When an O atom (neighbours Zn at 1.96 Å (which has 5 O), In at 2.12 Å (4 O), In at 2.16 Å (5 O), In at 2.36 Å (7 O); 3.14 Å from the defect) at an O vacancy holding one H (charge 0; as H on metal; the missing O was bonded to 2 In and 1 Zn; nearest metals In at 2.0 Å, In at 2.0 Å, Zn at 2.2 Å, Ga at 2.9 Å and Ga at 3.0 Å) in InGaZnO4 with an amorphous structure is calculated with r²SCAN (remark: not checked against measurements; a learned potential made the glass; it may ionize in a larger cell; this form is never the stable one in HSE06), the ¹⁷O Fermi contact term is -77.0 MHz, the ¹⁷O hyperfine principal value (smallest in magnitude) is -65.0 MHz, the intermediate-magnitude principal value of the ¹⁷O hyperfine tensor is -65.0 MHz and the largest-magnitude principal component of the oxygen-17 hyperfine interaction is -100 MHz.